Simulation summary

Task: estimate the HSE06+MBD-FI (on r2SCAN+rVV10's structures) result for Ta3SiTe6 (Pnma) (scheme: MBD-FI, parts: layers).
Answer: HSE06+MBD-FI exfoliation energy 23.12 meV/Å²

Q: What does HSE06+MBD-FI (on r2SCAN+rVV10's structures) give for Nb3Te4S2 (C2/m) (scheme: MBD-FI, parts: layers)?
A: The HSE06+MBD-FI exfoliation energy is 26.48 meV/Å².